Computed values

DFT-LDA run on Sb2SeTe2, nanosheet, two monolayers in the same orientation, tellurium above tellurium (remark: doubtful) finished: electron affinity χ = 5.0 eV
optB88-vdW run on diantimony triselenide, nanosheet, bilayer, 180° twist, Se on top of Se finished: electron affinity χ = 5.1 eV
r2SCAN meta-GGA run on Sb2Te3, sheet, two layers, parallel, Te over Te finished: electron affinity χ = 4.1 eV
HSE06@PBE run on gallium monoselenide, nanosheet, bilayer, 180° twist, Se above a hollow site finished: electron affinity χ = 3.7 eV
PBE+D2 run on In2SeS, nanosheet, two monolayers stacked with a 180° twist, selenium above sulfur (remark: doubtful) finished: electron affinity χ = 4.9 eV
PBE+D3(BJ) run on Y2Te2Se, sheet, two layers, parallel, Te over Te finished: electron affinity χ = 5.0 eV
r2SCAN+D3(BJ) run on PbI2, sheet, two layers, turned 180°, I over I finished: electron affinity χ = 3.6 eV
r2SCAN+D3(BJ)+SOC run on platinum disulphide, nanosheet, 2L, θ = 180°, S aligned over a deeper S atom (remark: doubtful) finished: electron affinity χ = 4.7 eV
PBE0@PBE run on Ge2Sb2S5, nanosheet, two monolayers in the same orientation, sulfur above antimony finished: electron affinity χ = 4.5 eV
HSE06 hybrid DFT run on Bi2SeTe2, nanosheet, bilayer, 180° twist, Te on top of Te finished: electron affinity χ = 4.4 eV
PBE+D3 run on GaTe, sheet, two layers, turned 180°, Te over Ga finished: electron affinity χ = 4.1 eV
HSE06 hybrid DFT run on dibismuth tritelluride, nanosheet, bilayer, 180° twist, Te on top of Te finished: electron affinity χ = 4.2 eV
HSE06 hybrid DFT run on ZrSSe, sheet (remark: doubtful) finished: electron affinity χ = 4.9 eV
PBE+D3(BJ) run on copper monoiodide, nanosheet, two monolayers in the same orientation, iodine above iodine finished: electron affinity χ = 2.8 eV
SCAN run on cadmium dichloride, nanosheet, two monolayers in the same orientation, chlorine above chlorine finished: electron affinity χ = 4.0 eV
DFT-LDA run on tungsten(IV) oxide, nanosheet, two monolayers stacked with a 180° twist, oxygen above tungsten finished: electron affinity χ = 5.3 eV